{"formula": "Zr2TaTe6", "sg": "C2/m", "xc": "rVV10", "average volume per atom [Å³ per atom]": 31}
{"formula": "VWO₄", "sg": "I4₁md", "xc": "r²SCAN", "crystallographic density Dx [g/cm^3]": 7.903, "average distance from each atom to its closest neighbor [angstrom]": 1.930, "cell parameter a [angstrom]": 6.691, "c-axis lattice parameter [angstrom]": 5.609, "mean interatomic distance between vanadium and its 6 nearest neighbouring atoms [angstrom]": 1.969, "mean interatomic distance between tungsten and its 6 nearest neighbouring atoms [angstrom]": 1.986}
{"formula": "YScGe2", "sg": "Pmc21", "case": "(010) surface, 16.7 Å film", "xc": "HSE12", "E_vac − EF [eV]": 3.6}
{"formula": "(112̄0)-oriented ordered MnCoSi₀.₅Ge₀.₅ surface", "sg": "P6̄m2", "case": "7.9 Å thick", "xc": "PBEsol", "surface energy σ [J/m^2]": 2.1}